formula; symmetry; functional; energy of formation [eV per atom]
O₃RuTi; #148; r²SCAN; -2.16